| Crystal | Case | Method | Remark | log₁₀(k_−1/s⁻¹), reverse step, per site with θ = 1 for each reacting adsorbate, T = 300 °C |
|---|---|---|---|---|
| HCl* dissociation into Cl* and H* on N-covered Mo(110) (8.0 N atoms nm⁻²) | periodic surface cell of 1.12 square nanometres | harmonic transition-state theory on r²SCAN+rVV10//rev-vdW-DF2 | the same calculation in rev-vdW-DF2 missed its lab check on clean surfaces' barriers | -2.0 |
| step in which adsorbed RuF2 and adsorbed H react to give adsorbed RuF and adsorbed HF on Ru(0001) | - | harmonic transition-state theory on rev-vdW-DF2 | this method missed its lab check on barriers; a lower path, on which other bonds change too, may exist; a lower minimum than the products' lies just after the saddle | 6.8 |